Computed values

When ordered Ba0.5Sr0.5Te (R-3m, #166) is calculated with GLLB-SC, the calculated band gap is 3.33 eV.

We ran GGA-PBEsol on InPdPtZr (F-43m, #216) and found that its ΔHf is -0.80 eV per atom.

When RuV5 (Cmmm, #65) is calculated with HSE06 (remark: without LO-TO splitting), the ω_max(Γ) is 319 1/cm.

We ran SCAN on omega-phase Ti (under uniaxial strain of +1.5% in the [0001] direction) and found that its D(E) averaged from about 0.2 eV below to about 0.2 eV above EF is 0.869 states/eV per atom, its mean Fermi velocity ⟨vF⟩ is 2.371 10⁵ m/s, its strain energy Es is 2.397 meV atom⁻¹ and its uniaxial stress (+ tensile, − compressive) is 3.638 GPa.